Simulation summary

* reaction GaCl$_2$(OCH$_2$CF$_3$)(g) → GaCl(OCH$_2$CF$_3$)(g) + Cl(g): PBE0-D3(BJ)//ωB97X-D3(BJ) (remark: not checked against measurements) bond dissociation energy at 0 K 4.13 eV
* alpha-As$_2$Te$_3$ in C2/m, chromium interstitial defect: HSE06 (remark: this charge state isn't settled) distance from the Cr atom to its nearest neighbour, Te (charge +2) 2.76 Å, distance from the Cr atom to its nearest neighbour, As (charge +1) 2.52 Å